Task: estimate the r2SCAN result for Au4In2Ge [P-1].
Answer: Bader partial charge averaged over Au sites -0.51 e, Bader partial charge averaged over In sites 0.79 e and Bader partial charge averaged over Ge sites 0.48 e

Task: estimate the r2SCAN result for BaPt2Sb2 [P21/m].
Answer: Bader partial charge averaged over Ba sites 1.31 e, Bader partial charge averaged over Pt sites -0.97 e and Bader partial charge averaged over Sb sites 0.31 e

Task: estimate the r2SCAN result for LiLaSn2 [Cmcm].
Answer: Bader partial charge averaged over Li sites 0.83 e, Bader partial charge averaged over La sites 1.43 e and Bader partial charge averaged over Sn sites -1.13 e

Q: What does r2SCAN give for Hf10AuSn7 [P-31m]?
A: The Bader partial charge averaged over Hf sites is 1.13 e, the Bader partial charge averaged over Au sites is -1.55 e and the Bader partial charge averaged over Sn sites is -1.40 e.

Q: What does r2SCAN give for Cu3Te2Se [Imm2]?
A: The Bader partial charge averaged over Cu sites is 0.31 e, the Bader partial charge averaged over Te sites is -0.18 e and the Bader partial charge averaged over Se sites is -0.57 e.

Q: What does r2SCAN give for Ta4GaAlB2 [P-6m2]?
A: The Bader partial charge averaged over Ta sites is 1.13 e, the Bader partial charge averaged over Ga sites is -0.72 e, the Bader partial charge averaged over Al sites is -0.24 e and the Bader partial charge averaged over B sites is -1.78 e.

Task: estimate the r2SCAN result for ScMnPd6 [P4/mmm].
Answer: Bader partial charge averaged over Sc sites 1.67 e, Bader partial charge averaged over Mn sites 0.96 e and Bader partial charge averaged over Pd sites -0.44 e

Task: estimate the r2SCAN result for Ba3Sr3Ag2Au [P-62m].
Answer: Bader partial charge averaged over Ba sites 0.93 e, Bader partial charge averaged over Sr sites 1.05 e, Bader partial charge averaged over Ag sites -1.72 e and Bader partial charge averaged over Au sites -2.50 e

Q: What does r2SCAN give for LaMgSn [P63/mmc]?
A: The Bader partial charge averaged over La sites is 1.29 e, the Bader partial charge averaged over Mg sites is 1.03 e and the Bader partial charge averaged over Sn sites is -2.32 e.

Task: estimate the r²SCAN+rVV10 result for C4H6F4O2 [P2_1/c].
Answer: Bader partial charge averaged over C sites 0.85 e, Bader partial charge averaged over H sites 0.27 e, Bader partial charge averaged over O sites -1.18 e and Bader partial charge averaged over F sites -0.67 e

Q: What does r2SCAN give for TlAgTiF6 [P3]?
A: The Bader partial charge averaged over Tl sites is 0.94 e, the Bader partial charge averaged over Ag sites is 0.82 e, the Bader partial charge averaged over Ti sites is 2.53 e and the Bader partial charge averaged over F sites is -0.71 e.

Task: estimate the r²SCAN+U result for BiMnO3 [Cc].
Answer: Bader partial charge averaged over Bi sites 1.94 e, Bader partial charge averaged over Mn sites 1.81 e and Bader partial charge averaged over O sites -1.25 e